Simulation summary

[r²SCAN] In4IrRhY2 in Amm2, orthorhombic, recoil-free γ-ray resonance absorption by iridium-193: electric quadrupole splitting at the iridium nucleus = -1.44 mm/s, iridium electric field gradient (Vzz) = -8.95 ×10²¹ V/m², asymmetry parameter of the electric field gradient at Ir = 0.50
[r²SCAN] Sr2AuZn in P21/m, 197Au Mössbauer spectrum: electric quadrupole splitting at the gold nucleus = 1.74 mm/s, gold electric field gradient (Vzz) = 14.3 ×10²¹ V/m², asymmetry parameter of the electric field gradient at Au = 0.98
[r²SCAN] Au3LaPt2 in P6/mmm, hexagonal, recoil-free γ-ray resonance absorption by gold-197: electric quadrupole splitting at the gold nucleus = 2.88 mm/s, gold electric field gradient (Vzz) = 25.4 ×10²¹ V/m², asymmetry parameter of the electric field gradient at Au = 0.66
[r²SCAN] Ir4MgSc in F-43m, cubic, recoil-free γ-ray resonance absorption by iridium-193: electric quadrupole splitting at the iridium nucleus = -3.20 mm/s, iridium electric field gradient (Vzz) = -20.7 ×10²¹ V/m², asymmetry parameter of the electric field gradient at Ir = 0.00
[r2SCAN+rVV10] AuBiSb in C2, monoclinic, recoil-free γ-ray resonance absorption by gold-197: electric quadrupole splitting at the gold nucleus = 2.74 mm/s, gold electric field gradient (Vzz) = 25.8 ×10²¹ V/m², asymmetry parameter of the electric field gradient at Au = 0.11
[r²SCAN] IrK2La2O7 in R-3c, rhombohedral, recoil-free γ-ray resonance absorption by iridium-193: electric quadrupole splitting at the iridium nucleus = 0.64 mm/s, iridium electric field gradient (Vzz) = 4.13 ×10²¹ V/m², asymmetry parameter of the electric field gradient at Ir = 0.04
[r²SCAN] Au2CuZr in Pmmn, orthorhombic, recoil-free γ-ray resonance absorption by gold-197: electric quadrupole splitting at the gold nucleus = 0.96 mm/s, gold electric field gradient (Vzz) = 8.97 ×10²¹ V/m², asymmetry parameter of the electric field gradient at Au = 0.22
[r²SCAN] AuBaGaZn2 in Imm2, orthorhombic, recoil-free γ-ray resonance absorption by gold-197: electric quadrupole splitting at the gold nucleus = 3.13 mm/s, gold electric field gradient (Vzz) = 28.5 ×10²¹ V/m², asymmetry parameter of the electric field gradient at Au = 0.47